{"formula": "AlN(0001) surface with three F atoms per four surface Al atoms", "case": "surface Al atom (bonded to 3 N; 2.0 Å below the adsorbate-free surface's top heavy atom) beside intact adsorbed SiH2Cl2, coverage 1.00 per nm²", "xc": "r2SCAN+rVV10", "remark": "the slab has an unscreened polarization field; at best metastable, as a reacted form is lower; a bond of the surface opens", "shortest bond length Al-N [Å]": 1.82, "longest bond length Al-N [Å]": 1.83}